Simulation summary

When Tl3AsSe2S (Cm) is calculated with DFT (PBE), the hole eff. mass (directional harmonic avg.) is 0.457 m_0. We ran DFT (PBEsol) on ordered Si0.5Ge0.5 (P3m1, No. 156) (+2% biaxial strain in the (10-10) plane, other dimensions held) (remark: doubtful: the gap is so narrow that the bands may be inverted) and found that its hole eff. mass (directional harmonic avg.) is 0.094 m_0. We ran optB88-vdW on MgCdSnGeO6 (R3) (+3% biaxial strain in the (0001) plane) and found that its hole eff. mass (directional harmonic avg.) is 2.164 m_0. When O6Pb2SnTi (P4/mmm, No. 123) is calculated with mBJ, the hole eff. mass (directional harmonic avg.) is 0.632 m_0.